Computed values

Task: estimate the optB88-vdW//r²SCAN+rVV10 result for the reaction [C2H6N]* + HfCl4 → Cl* + [C2H6N]HfCl3* at a full inhibitor layer of (dimethylamino)trimethylsilane (bound by SiMe3(NMe2) → SiC3H9* + C2H6N*; 0.8 per nm²) on amorphous HfO$_{2}$ with no terminating surface groups (lateral cell area: 1.19 nm²) (remark: not checked against measurements; in the adsorbed product the ligand only bridges to the surface; one patch of a glass that a learned potential made; other bonds change too).
Answer: energy change of reaction from isolated reactants to adsorbed products -3.39 eV

Q: What does PBEsol on HSE06 geometries give for the mean line of the regular O atoms inside the amorphous SiO2 in a stack of SiO2 on diamond(111) (remark: one small model of the interface)?
A: The standard deviation of the site-resolved initial-state O 1s XPS shifts is 0.16 eV.

Task: estimate the r²SCAN+rVV10 result for fluorinated MgO(111), with 13.1 bridging F per nm², after replacing 3.3 O per nm² by 2 F each (0.92 nm² cell) (remark: a rebuilt layer, which a real surface needn't reach).
Answer: mean Bader atomic charge q$_{B}$ of added F bonded to 4 neighboring Mg, one or more of them over 0.6 Å higher than the F -0.93 e and mean bond length d_F–Mg of an added F atom bound to 4 Mg with at least one of them over 0.6 Å higher than itself 2.075 Å

Task: estimate the r²SCAN result for a substitutional fluorine impurity (F_O) in amorphous InGaZnO$_{4}$ (O site originally coordinated by Ga (1.83 Å) and three In (2.11, 2.18 and 2.27 Å)) (remark: a learned potential made the glass; not checked against measurements; one site in one model; in a larger cell the conduction band may take its electrons; includes a lasting rearrangement of the glass).
Answer: E$_{c}$ − ε(+1/-1) -1.02 eV

Task: estimate the r²SCAN result for an In atom (bonded to 5 O; 3.20 Å from the defect) at interstitial H (charge -1; as a hydroxyl; nearest metals In at 2.9 Å, In at 2.9 Å, In at 2.9 Å, In at 3.0 Å and In at 3.0 Å) in a-In$_{2}$O$_{3}$ (remark: such values missed their lab check, which had only other elements; a learned potential made the glass; it may ionize in a larger cell; metals trap two of the electrons, and in HSE06 such forms are almost never as stable as charge +1; includes a lasting rearrangement of the glass).
Answer: QCC C_Q for In-115 -139 MHz and quadrupolar asymmetry parameter η$_{Q}$ 0.55

Task: estimate the HSE result for orthorhombic scandium platinum silicide (Sc$_{2}$Pt$_{3}$Si$_{2}$) (Pbam) (after r2SCAN structural relaxation, unit cell with c < a < b).
Answer: average Fermi velocity 4.07 ×10⁵ m/s

Q: What does rev-vdW-DF2 give for the reaction Al(CH3CH(CH2)CH3)3* → Al(CH3CH(CH2)CH3)2* + CH3CH(CH2)CH3* on Al/Ni-terminated NiAl(110) precovered with 3.0 (Cp) per nm² (simulation cell of 1.64 nm² in the surface plane) (remark: this method missed its lab check on clean surfaces' barriers; the barrier may be too high, as the path starts above the reactants' lowest state; the saddle has no imaginary mode on a rigid slab; it binds differently on the clean surface)?
A: The transition-state destabilization relative to the clean surface, both energies referenced to the gas (positive = less stable) is 1.91 eV.

Task: estimate the scalar-relativistic CCSD(T) result for an isolated pair of neutral F and Fe atoms (lowest electronic state found, relative to the separate atoms) (remark: not checked against measurements).
Answer: interaction potential at an internuclear distance of 1.5 Å -3.019 eV

Q: What does transition-state theory on r²SCAN+rVV10 give for a single Cl adatom on monolayer MoS2 (remark: this method missed its lab check on barriers; the prefactor is assumed, and may be tenfold off)?
A: The Γ$_{hop}$ per path in the easiest direction at 25 °C is 7.8e+07 s⁻¹, the Γ$_{hop}$ per path in the easiest direction at 100 °C is 9.4e+08 s⁻¹, the Γ$_{hop}$ per path in the easiest direction at 250 °C is 1.8e+10 s⁻¹ and the Γ$_{hop}$ per path in the easiest direction at 400 °C is 9.5e+10 s⁻¹.

Task: estimate the RPBE ΔSCF on r²SCAN+rVV10 geometries result for a surface Ru atom (bonded to H and 9 Ru; 1.2 Å below the adsorbate-free surface's top heavy atom) beside the adsorbed product of the step Hf(NMe2)4 → Hf(NMe2)3* + NMe2* on Ru(0001)-(2×2) with 0.25 ML of O in hcp sites (adsorption density 0.99 nm⁻²) (remark: its lab check passed, but had no case like this; the product may have lower forms).
Answer: Ru 3d5/2 BE (vs. E$_{F}$, one-point calibration to experiment) 279.53 eV and Ru 3d5/2 relative binding energy (substrate line set to zero) -0.46 eV

Q: What does HSE06 on r²SCAN geometries give for a single Ga impurity in organosilicate low-k glass (SiCOH) with one methyl group for each three Si (in the 0 charge state, mean over the most stable site of each cell) (remark: not checked against measurements; the glass is a bond-switching model)?
A: The E$_{sol}$ (ref. free Ga atom) is -0.11 eV.

Task: estimate the RPBE result for Cl at the coincidence interface of Mo(110) with Ta-terminated WC-type TaN(0001) (one solute atom per 1.05 nm², matched at 15:14 surface cells, rotated by 0.4°, TaN strained by 1.4% and -0.7%) (remark: not checked against measurements; an idealized interface, with no sites tried inside the TaN).
Answer: segregation energy at the most stable site, relative to a substitutional site in bulk Mo (negative = favorable segregation) -0.43 eV